Simulation summary

SnMgCl6 (P312, trigonal) was studied in MGGAC, where its CBM effective mass equals 0.48 mₑ.